trigonal Os6WNb (No. 164) by DFT-PBEsol => average DOS within approximately ±0.4 eV of the Fermi level 0.902 states/eV per atom